DFT results

Pt3Sb2 (P-3m1) | DFT (r2SCAN) | mean Bader basin volume (Pt): 20.5 Å³ | mean Bader basin volume (Sb): 19.3 Å³